Computed values

tetragonal (P42/nmc) HfO2 with Gd on 6.25% of the cation sites and compensating vacancies on 1.56% of the O sites, clamped to the polar phase's (111) plane at -3% biaxial strain, in its own lowest orientation, one quasi-random Hf30Gd2O63 cell / r2SCAN+rVV10 (remark: not checked against measurements; the tetragonal cell is distorted, and is tetragonal only on average; 4f levels left out) / computed band gap (counting any defect levels) 4.37 eV
amorphous InGaZnO4 (a-InGaZnO4), O atom (of a hydroxyl; neighbours Zn at 2.00 Å (which has 4 O), Zn at 2.03 Å (4 O), Zn at 2.04 Å (4 O); H at 0.978 Å; 0.98 Å from the defect) at interstitial H (charge +1; as a hydroxyl; nearest metals Zn at 2.3 Å, Zn at 2.6 Å, Zn at 2.6 Å, Zn at 2.7 Å and Ga at 2.8 Å) / r2SCAN with half a core hole (remark: such values missed their lab check; a learned potential made the glass) / shift of the onset of the O K-edge absorption (relative to the same atom without the defect) 2.10 eV / shift of the centroid of the O K-edge absorption (relative to the same atom without the defect) 1.35 eV